Formula; Case; Functional; Remark; Result
a free-standing (101) film of 2 cation layers cut from tetragonal (P42/nmc) Hf0.5Zr0.5O2; indexed on a 3.6 × 3.6 × 5.2 Å cell, Hf and Zr in alternate planes, with 4 H2O taken up on each face per 45 Å² cell; one-shot HSE06 on r2SCAN+rVV10 orbitals and geometries; not checked against measurements; "relative energy ΔE taking the bulk m-phase (P21/c) and isolated H2O at 0 K as zero -23.9 meV per cation; bulk energy of the parent phase with respect to monoclinic P21/c bulk 125.9 meV per cation"
slab model of the tetragonal HfO2 (100) surface (P42/nmc, free-standing, 8 cation layers); 1 adsorbed H2O per face per 37 Å² surface unit cell, indices based on a 3.6 × 3.6 × 5.2 Å unit cell; PBEsol on r2SCAN+rVV10 geometries; "not checked against measurements; it may have no barrier to the lower form; only metastable"; relative energy ΔE taking the bulk m-phase (P21/c) and isolated H2O at 0 K as zero 324.7 meV per cation
unsupported 5-cation-layer ZrO2 (-111) slab cleaved from the monoclinic P21/c phase; double-sided H2O adsorption, 3 per side per 44 Å² cell; r2SCAN+rVV10; not checked against measurements; relative energy ΔE taking the bulk m-phase (P21/c) and isolated H2O at 0 K as zero -20.7 meV per cation